Q: What does rVV10 give for MgThI$_4$Br$_2$ (C2/m, no. 12)?
A: The volume is 39.6 A^3/atom.

Task: estimate the DFT (LDA) result for Al$_3$InS$_6$ (Cm, no. 8) (+3% biaxial strain in the (001) plane, other dimensions held).
Answer: calculated bandgap 2.24 eV

Task: estimate the DFT-r2SCAN result for Sr3ZnMg3Si2 (P-62m).
Answer: phonon-induced electrical resistivity parallel to the basal plane at room temperature 84.97 micro-ohm cm, phonon-limited resistivity along the c axis at room temperature 56.17 micro-ohm cm, electron-phonon mass enhancement parameter λ 0.437 and average distance an electron travels between collisions at room temperature 4.921 nm

Task: estimate the DFT-r2SCAN result for RbScO$_2$ (P6$_3$/mmc, no. 194) (+2% uniaxial strain along [1-100], other dimensions held).
Answer: ε$_s$ 18.7

Task: estimate the DFT-PBEsol result for K$_2$CdO$_2$ (I4/mmm, no. 139).
Answer: heat of formation -1.14 eV atom⁻¹

Q: What does revTPSS give for B$_5$N$_3$PAs (Imm2, no. 44) (remark: doubtful)?
A: The hole effective mass m$_h$* harmonically averaged over directions is 0.252 m0.

Task: estimate the DFT-HSE06 result for La$_2$YInN (P4/mmm, no. 123) (remark: doubtful: it includes the strain energy of another functional's geometry).
Answer: energy of mixing ΔE$_{mix}$ (reference states: La$_3$InN and Y$_3$InN, both in space group Pm$\bar{3}$m) 28.39 meV per atom

Q: What does SevenNet-l3i5+D3(BJ) (machine-learned potential) give for SrSn$_2$N$_2$ (R$\bar{3}$m, no. 166) (remark: doubtful: it relaxed to a cell whose proportions differ from the given one's by over 8%)?
A: The incompressibility is 72 GPa.